Simulation summary

r2SCAN on HSE06 geometries predicts that a pair made of N at the O position and interstitial H (N<sub>O</sub>–H<sub>i</sub>) in corundum (aluminum(III) oxide) (charge -1, spin 1/2, about C1 symmetry, nucleus: O with 4 Al at 1.86 to 1.97 Å and 1 H at 2.02 Å, 2.02 Å from the atom with the most spin) (remark: this charge is never the stable one) has a quadrupole coupling eQVzz/h of ¹⁷O of 2.15 MHz and a net spin on the atom (in its Voronoi cell) of 0.052 electrons.

r2SCAN on HSE06 geometries gives a pair made of C at the O position and interstitial Cu (C<sub>O</sub>–Cu<sub>i</sub>) in low quartz (silicon(IV) oxide) (charge 0, spin 1/2, about C1 symmetry, nucleus: O with 2 Si at 1.60 to 1.65 Å, 2.79 Å from the atom with the most spin) a quadrupole coupling eQVzz/h of ¹⁷O of -5.10 MHz and a net spin on the atom (in its Voronoi cell) of 0.011 electrons.

hybrid DFT (HSE06) gives a pair made of the O vacancy and interstitial H (V<sub>O</sub>–H<sub>i</sub>) in monoclinic hafnium(IV) oxide (charge -2, spin 1/2, on the O site with 4 Hf at a mean 2.20 Å, about C1 symmetry, nucleus: O with 4 Hf at 2.11 to 2.27 Å, 2.27 Å from the atom with the most spin) (remark: the sign means little, as η is near 1) a quadrupole coupling eQVzz/h of ¹⁷O of -0.46 MHz and a field-gradient asymmetry η of 0.98.

r2SCAN on HSE06 geometries gives Mn at the Ga position (MnGa) in InGaZnO<sub>4</sub> (indium gallium zinc oxide) (P2/m, no. 10) (Ga and Zn ordered in rows, charge +1, spin 3/2, about Cs symmetry, nucleus: O with 1 Mn at 1.85 Å, 1 Ga at 1.90 Å and 1 Zn at 2.07 Å, 1.85 Å from the atom with the most spin, mean of 2 alike) a quadrupole coupling eQVzz/h of ¹⁷O of 5.62 MHz and a net spin on the atom (in its Voronoi cell) of 0.058 electrons.